Q: What does r2SCAN give for an In atom (bonded to 5 O at 2.07 to 2.28 Å) in amorphous 10:1:1 indium-gallium-zinc oxide (no defects, quench #5) (remark: such values missed their lab check, which had only other elements; a learned potential made the glass)?
A: The quadrupole coupling C_Q of ¹¹⁵In is 267 MHz and the field-gradient asymmetry η is 0.02.

Q: What does r2SCAN give for an In atom (bonded to 7 O; 2.73 Å from the defect) at interstitial H (charge +1; as a hydroxyl; nearest metals In at 2.5 Å, In at 2.6 Å, In at 2.7 Å, In at 2.7 Å and Ga at 3.2 Å) in amorphous In-Ga-O with In:Ga = 2:1 (remark: such values missed their lab check, which had only other elements; a learned potential made the glass)?
A: The quadrupole coupling C_Q of ¹¹⁵In is -124 MHz and the field-gradient asymmetry η is 0.74.

Q: What does r2SCAN give for an In atom (bonded to 5 O; to 6 O without the defect; 3.99 Å from the defect) at an O vacancy holding one H (charge -1; as H on metal; the missing O was bonded to 1 In and 2 Ga; nearest metals Ga at 1.7 Å, In at 2.0 Å, Ga at 3.0 Å, Ga at 3.5 Å and Ga at 3.5 Å) in amorphous In-Ga-O with In:Ga = 1:1 (remark: such values missed their lab check, which had only other elements; a learned potential made the glass; it may ionize in a larger cell; metals trap two of the electrons, and in HSE06 such forms are almost never as stable as charge +1; includes a lasting rearrangement of the glass)?
A: The quadrupole coupling C_Q of ¹¹⁵In is 291 MHz and the field-gradient asymmetry η is 0.22.

Task: estimate the LAK on r2SCAN geometries result for an In atom (bonded to 6 O; 3.50 Å from the defect) at an O vacancy with one H 2.6 Å away (charge -1; as H on metal; the missing O was bonded to 2 In and 2 Zn; the metals nearest to the vacant site are Zn at 1.6 Å, In at 1.9 Å, In at 2.1 Å, Zn at 2.5 Å and Zn at 3.5 Å) in amorphous 2:1:1 indium-gallium-zinc oxide (remark: such values missed their lab check, which had only other elements; a learned potential made the glass; metals trap two of the electrons, and in HSE06 such forms are almost never as stable as charge +1).
Answer: quadrupole coupling C_Q of ¹¹⁵In 169 MHz

Q: What does r2SCAN give for an In atom (bonded to 6 O at 2.13 to 2.38 Å) in amorphous In-Zn-O with In:Zn = 2:1 (no defects, quench #5) (remark: such values missed their lab check, which had only other elements; a learned potential made the glass)?
A: The quadrupole coupling C_Q of ¹¹⁵In is 123 MHz and the field-gradient asymmetry η is 0.72.

Task: estimate the LAK on r2SCAN geometries result for an In atom (bonded to 5 O; to 6 O without the defect; 2.38 Å from the defect) at an O vacancy (charge +2; the missing O was bonded to 3 In; nearest metals In at 2.3 Å, In at 2.4 Å, In at 2.4 Å, In at 3.2 Å and In at 3.5 Å) in amorphous In-Zn-O with In:Zn = 5:1 (remark: such values missed their lab check, which had only other elements; a learned potential made the glass).
Answer: quadrupole coupling C_Q of ¹¹⁵In 218 MHz

Task: estimate the HSE06 on r2SCAN geometries result for an In atom (bonded to 5 O; to 6 O without the defect; 2.59 Å from the defect) at an O vacancy with one H 3.6 Å away (charge -1; as H on metal; the missing O was bonded to 3 In and 1 Ga; the metals nearest to the vacant site are Ga at 1.3 Å, In at 1.7 Å, In at 2.6 Å, In at 2.6 Å and In at 3.7 Å) in amorphous In-Ga oxide (In:Ga = 3:1) (remark: such values missed their lab check, which had only other elements; a learned potential made the glass; metals trap two of the electrons, and in HSE06 such forms are almost never as stable as charge +1).
Answer: quadrupole coupling C_Q of ¹¹⁵In -158 MHz

Task: estimate the r2SCAN result for an In atom (with a share of the trapped electrons; neighbours O at 2.13 and 2.17 Å; nearest metal Ga at 2.98 Å; 1.79 Å from the defect) at an O vacancy (charge 0; the missing O was bonded to 2 In and 2 Ga; nearest metals In at 1.8 Å, Ga at 2.1 Å, Ga at 2.1 Å, In at 2.6 Å and Ga at 3.3 Å) in amorphous In-Ga-O with In:Ga = 1:2 (remark: such values missed their lab check, which had only other elements; a learned potential made the glass).
Answer: quadrupole coupling C_Q of ¹¹⁵In -479 MHz and field-gradient asymmetry η 0.79

Task: estimate the r2SCAN result for an In atom (bonded to 3 O; to 4 O without the defect; 1.88 Å from the defect) at an O vacancy holding one H (charge -1; as H on metal; the missing O was bonded to 2 In and 2 Zn; nearest metals Zn at 1.8 Å, In at 1.9 Å, In at 1.9 Å, Zn at 2.5 Å and Zn at 3.1 Å) in amorphous 5:1:6 indium-gallium-zinc oxide (remark: such values missed their lab check, which had only other elements; a learned potential made the glass; the structure isn't a minimum in HSE06; metals trap two of the electrons, and in HSE06 such forms are almost never as stable as charge +1; the sign means little, as η is near 1).
Answer: quadrupole coupling C_Q of ¹¹⁵In -60 MHz and field-gradient asymmetry η 0.91

Task: estimate the HSE06 on r2SCAN geometries result for an In atom (bonded to 5 O at 2.07 to 2.17 Å) (the lower in coupling of 2 such) in amorphous In-Ga-Zn oxide (In:Ga:Zn = 2:3:1) (defect-free, quenched sample 5) (remark: such values missed their lab check, which had only other elements; a learned potential made the glass; the sign means little, as η is near 1).
Answer: quadrupole coupling C_Q of ¹¹⁵In -154 MHz

Task: estimate the HSE06 on r2SCAN geometries result for an In atom (neighbours O at 2.07, 2.22, 2.24 and 2.29 Å; H at 1.78 Å; nearest metal In at 3.29 Å; 1.78 Å from the defect) at an O vacancy holding two H (charge +2; as one H on metal and a hydroxyl; the missing O was bonded to 3 In and 1 Zn; nearest metals In at 2.0 Å, Zn at 2.3 Å, In at 2.4 Å, In at 2.8 Å and Zn at 2.8 Å) in amorphous In-Ga-Zn oxide (In:Ga:Zn = 2:1:3) (remark: such values missed their lab check, which had only other elements; a learned potential made the glass).
Answer: quadrupole coupling C_Q of ¹¹⁵In -469 MHz and field-gradient asymmetry η 0.41

Q: What does LAK on r2SCAN geometries give for an In atom (bonded to 6 O; to 5 O without the defect; 2.85 Å from the defect) at interstitial H (charge -1; as a hydroxyl; nearest metals In at 2.6 Å, Zn at 2.8 Å, In at 2.8 Å, In at 2.9 Å and In at 3.0 Å) in amorphous In-Ga-Zn oxide (In:Ga:Zn = 3:1:1) (remark: such values missed their lab check, which had only other elements; a learned potential made the glass; it may ionize in a larger cell; metals trap two of the electrons, and in HSE06 such forms are almost never as stable as charge +1; includes a lasting rearrangement of the glass)?
A: The quadrupole coupling C_Q of ¹¹⁵In is -227 MHz.

Q: What does LAK on r2SCAN geometries give for an In atom (bonded to 5 O; 3.25 Å from the defect) at an O vacancy holding one H (charge +1; as H on metal; the missing O was bonded to 3 In; nearest metals In at 2.0 Å, In at 2.5 Å, In at 3.2 Å, In at 3.3 Å and Ga at 3.5 Å) in amorphous In-Ga-Zn oxide (In:Ga:Zn = 3:2:1) (remark: such values missed their lab check, which had only other elements; a learned potential made the glass)?
A: The quadrupole coupling C_Q of ¹¹⁵In is 359 MHz.

Q: What does HSE06 on r2SCAN geometries give for an In atom (bonded to 6 O; 3.69 Å from the defect) at an O vacancy (charge +2; the missing O was bonded to 3 In and 1 Ga; nearest metals In at 2.0 Å, In at 2.2 Å, Ga at 2.4 Å, In at 2.8 Å and Zn at 3.6 Å) in low-density non-crystalline InGaZnO4 (mass density 4.75 g/cm³) (remark: such values missed their lab check, which had only other elements; a learned potential made the glass; includes a lasting rearrangement of the glass)?
A: The quadrupole coupling C_Q of ¹¹⁵In is -257 MHz.

Q: What does HSE06 on r2SCAN geometries give for an In atom (bonded to 6 O at 2.13 to 2.28 Å) in amorphous 2:1:2 indium-gallium-zinc oxide (no defects, quench #6) (remark: such values missed their lab check, which had only other elements; a learned potential made the glass)?
A: The quadrupole coupling C_Q of ¹¹⁵In is -107 MHz.

Q: What does r2SCAN give for an In atom (bonded to 6 O at 2.05 to 2.27 Å) in amorphous In-Zn-O with In:Zn = 1:2 (no defects, quench #6) (remark: such values missed their lab check, which had only other elements; a learned potential made the glass)?
A: The quadrupole coupling C_Q of ¹¹⁵In is 160 MHz and the field-gradient asymmetry η is 0.63.

Q: What does r2SCAN give for an In atom (bonded to 6 O at 2.07 to 2.28 Å) in amorphous 1:1:2 indium-gallium-zinc oxide (no defects, quench #7) (remark: such values missed their lab check, which had only other elements; a learned potential made the glass)?
A: The quadrupole coupling C_Q of ¹¹⁵In is 170 MHz and the field-gradient asymmetry η is 0.68.

Task: estimate the HSE06 on r2SCAN geometries result for an In atom (with a share of the trapped electrons; neighbours O at 2.06, 2.24 and 2.30 Å; nearest metal In at 2.91 Å; 1.34 Å from the defect) at an O vacancy (charge 0; the missing O was bonded to 2 In and 1 Ga; nearest metals In at 1.3 Å, In at 1.8 Å, Ga at 2.9 Å, Zn at 3.3 Å and Zn at 3.5 Å) in amorphous 1:3:2 indium-gallium-zinc oxide (remark: such values missed their lab check, which had only other elements; a learned potential made the glass).
Answer: quadrupole coupling C_Q of ¹¹⁵In -434 MHz and field-gradient asymmetry η 0.29

Task: estimate the HSE06 on r2SCAN geometries result for an In atom (bonded to 6 O; 3.90 Å from the defect) at an O vacancy (charge +2; the missing O was bonded to 2 In and 1 Zn; nearest metals Zn at 2.2 Å, In at 2.3 Å, In at 2.4 Å, Zn at 2.7 Å and In at 3.0 Å) in amorphous 3:1:2 indium-gallium-zinc oxide (remark: such values missed their lab check, which had only other elements; a learned potential made the glass; includes a lasting rearrangement of the glass).
Answer: quadrupole coupling C_Q of ¹¹⁵In -118 MHz

Task: estimate the r2SCAN result for an In atom (bonded to 6 O at 2.09 to 2.36 Å) in amorphous 1:2:1 indium-gallium-zinc oxide (no defects, quench #5) (remark: such values missed their lab check, which had only other elements; a learned potential made the glass).
Answer: quadrupole coupling C_Q of ¹¹⁵In 238 MHz and field-gradient asymmetry η 0.46

Q: What does r2SCAN give for an In atom (bonded to 5 O; to 6 O without the defect; 2.45 Å from the defect) at an O vacancy holding two H (charge 0; as two H on metals; the missing O was bonded to 4 In; nearest metals In at 2.0 Å, In at 2.2 Å, In at 2.3 Å, In at 2.4 Å and In at 3.3 Å) in non-crystalline In2O3 (remark: such values missed their lab check, which had only other elements; a learned potential made the glass)?
A: The quadrupole coupling C_Q of ¹¹⁵In is 108 MHz and the field-gradient asymmetry η is 0.63.

Q: What does HSE06 on r2SCAN geometries give for an In atom (bonded to 5 O; to 6 O without the defect; 2.55 Å from the defect) at an O vacancy with one H 2.6 Å away (charge -1; as H on metal; the missing O was bonded to 3 In and 1 Zn; the metals nearest to the vacant site are Ga at 1.7 Å, In at 1.7 Å, In at 2.5 Å, In at 2.9 Å and Zn at 3.2 Å) in amorphous 4:1:1 indium-gallium-zinc oxide (remark: such values missed their lab check, which had only other elements; a learned potential made the glass; metals trap two of the electrons, and in HSE06 such forms are almost never as stable as charge +1)?
A: The quadrupole coupling C_Q of ¹¹⁵In is 419 MHz.

Q: What does r2SCAN give for an In atom (bonded to 5 O; to 6 O without the defect; 2.50 Å from the defect) at an O vacancy (charge 0; the missing O was bonded to 1 In and 3 Zn; nearest metals Zn at 1.7 Å, Zn at 1.7 Å, Zn at 1.7 Å, In at 2.5 Å and In at 3.4 Å) in amorphous In-Zn-O with In:Zn = 1:5 (remark: such values missed their lab check, which had only other elements; a learned potential made the glass)?
A: The quadrupole coupling C_Q of ¹¹⁵In is -194 MHz and the field-gradient asymmetry η is 0.32.